## SrBiSb (P21/m)
r²SCAN+rVV10 results
total DOS at the Fermi energy calculated with SOC: 0.20 per eV per atom

## CaNi7O12 (Im-3)
r²SCAN+U results
imaginary part of the interband dielectric function at 0.5 eV: 16
imaginary part of the interband dielectric function at 0.75 eV: 14
imaginary part of the interband dielectric function at 1 eV: 15
imaginary part of the interband dielectric function at 1.25 eV: 11
imaginary part of the interband dielectric function at 1.5 eV: 8.2
imaginary part of the interband dielectric function at 2 eV: 7.0